Computed values

ZnO with 66.7% cation-site Mg doping in the layered-hexagonal (h-BN-type) phase, layers held planar, ε_xx = ε_yy = -1% referred to the wurtzite phase's (0001) plane, one SQS realization, Mg32Zn16O48 by r2SCAN+rVV10 => effective coordination number of magnesium 3.8, average bond length of Mg 1.901 Å, effective coordination number of zinc 3.4, average bond length of Zn 1.883 Å, effective coordination number of oxygen 3.6, average bond length of O 1.895 Å
Ir in Fm-3m, Pb_{Ir} defect by r2SCAN + defect scattering theory => dρ_0/dc (c → 0) 4.33 μΩ cm per at.%
unmodified WO3(001) in the monoclinic phase, ordered monolayer of the carboxylic acid C19H38O2 (R-COOH → RCOO* + H*, R = octadecyl, H* on a surface anion), packing density 1.84 molecules/nm², 1 per supercell by r2SCAN+rVV10 on rev-vdW-DF2 geometries (remark: not checked against measurements; protons moved, so the layer isn't quite the equation's product) => ΔE_rxn per molecule (vs uncoated surface + gas, negative if favourable) -2.74 eV
gaseous Ru(CO)4(thf), name: tetracarbonyl(tetrahydrofuran)ruthenium by ωB97X-D3(BJ) => vibrational zero-point energy 4.165 eV
the gas-phase dissociative electron attachment e⁻ + GaHMe → GaMe + H⁻ by r2SCAN-D4//ωB97X-D3(BJ) (remark: not checked against measurements) => thermodynamic energy threshold E_thr at 0 K 1.07 eV
Fe–Zr pair (neutral atoms, isolated), lowest state found, impact parameter b = 0, vs. E_cm by scalar-relativistic r2SCAN (remark: not checked against measurements) => classical turning point at 300 eV 0.794 Å, classical turning point at 1000 eV 0.590 Å, classical turning point at 3000 eV 0.410 Å
elementary step CH3CH* + * → CH3C* + H* on Mo3Si(110) with Si termination by rev-vdW-DF2 (remark: this method missed its lab check) => E_a from the adsorbed reactant 0.41 eV
clean Mo(110), surface Mo atom (bonded to 10 Mo, and to Cl of the adsorbate; level with the adsorbate-free surface's top heavy atom; one of 6 alike) beside reacted Cl2 (split into 2 × Cl (on Mo)), 0.89 nm⁻² coverage by r2SCAN+rVV10 (remark: other products may be lower) => shortest Mo–Mo bond 2.60 Å, longest Mo–Mo bond length 3.15 Å, substrate–adsorbate bond distance d(Mo–Cl) 2.56 Å
TiN(111), with a full layer of O in the places of the next N, and H on one O in three, WF6 adsorbed, 0.93 nm² cell by transition-state theory on optB88-vdW//r2SCAN+rVV10 (remark: not checked against measurements; crowded by its periodic images; the adsorbed molecule is an ion) => activation energy of non-dissociative desorption at 250 °C (Arrhenius) 0.84 eV, log10 of the first-order rate constant for molecular desorption in s⁻¹ at 150 °C 5.4, log10 of the first-order rate constant for molecular desorption in s⁻¹ at 250 °C 7.3, log10 of the first-order rate constant for molecular desorption in s⁻¹ at 350 °C 8.6, log10 of the first-order rate constant for molecular desorption in s⁻¹ at 450 °C 9.5
beta-N4Si3 in P6_3/m, V_{N}-Si_{N}, q = +1, S = 1/2, 3-fold and 3-fold coordinated N sites with mean Si–N distances of 1.73 and 1.74 Å, approximate C1 symmetry by PBEsol on HSE06 geometries => sum of N atomic spin populations 0.31 electrons, sum of Si atomic spin populations 0.69 electrons
α-cristobalite SiO2(101) with 4.9 single silanols per nm², reaction O-Mg(C5H5)* + H2O → O-Mg(OH)* + CpH (co-reactant's ligand exchange; following O-H* + MgCp2 → O-Mg(C5H5)* + CpH; the grafted Mg is bonded to one O and one OH of the surface), 1.63 nm² cell by RPBE//r2SCAN+rVV10 (remark: r2SCAN+rVV10 missed its lab check on barriers) => activation energy with respect to the adsorbed reactant 0.46 eV, apparent activation energy (TS relative to the separated reactants) -0.02 eV, reverse activation barrier measured from the adsorbed final state 0.45 eV, overall energy barrier including desorption (largest rise from any state to a later one) 0.46 eV
gas-phase reaction CoF2 + H2 → CoHF + HF by transition-state theory on ωB97M(2)//PBE0-D3(BJ) (remark: not checked against measurements; the saddle lies below the separated products; oxidative addition wasn't searched) => log10 of the rate per molecule in s⁻¹ at a co-reactant partial pressure of 100 Pa and 200 °C -5.5, log10 of the rate per molecule in s⁻¹ at a co-reactant partial pressure of 100 Pa and 300 °C -3.7, log10 of the rate per molecule in s⁻¹ at a co-reactant partial pressure of 100 Pa and 400 °C -2.4